Simulation summary

RhCo in P3m1, No. 156, Ni_Co (site 6 of 7), 14.3% Ni by DFT-LDA -> density of states N(E) averaged over approximately E_F ± 0.4 eV 1.370 states/eV per atom, spin polarisation of the electronic states near the Fermi level -13.29 %, total spin moment per cell 12.26 μB, largest single-site spin moment (m_max) 1.780 μB
MoPt2Si3 in Pmc21 by DFT-LDA -> density of states N(E) averaged over approximately E_F ± 0.4 eV 0.224 states/eV per atom
YRhPtSi2 in I-4m2, No. 119, V_Rh×, 25-atom cell by DFT (r2SCAN) -> density of states N(E) averaged over approximately E_F ± 0.4 eV 0.443 states/eV per atom
Nb2Co3Cu in R-3m, No. 166 by DFT (PBEsol) -> density of states N(E) averaged over approximately E_F ± 0.4 eV 1.414 states/eV per atom
Hf4ZrSe6Te4 in P3m1, No. 156, Sb_Te (site 2 of 4), 1 in 12 by SCAN+rVV10 -> density of states N(E) averaged over approximately E_F ± 0.4 eV 0.204 states/eV per atom
MgSc2Al9 in P4/mmm, No. 123 by DFT (r2SCAN) -> density of states N(E) averaged over approximately E_F ± 0.4 eV 0.350 states/eV per atom
Pt2AgGa2 in P4/mbm, No. 127 by DFT (r2SCAN) -> density of states N(E) averaged over approximately E_F ± 0.4 eV 0.219 states/eV per atom
NiAlGe in F-43m, No. 216, Zn_Ni, 1 in 8 by hybrid DFT (HSE06) -> density of states N(E) averaged over approximately E_F ± 0.4 eV 0.229 states/eV per atom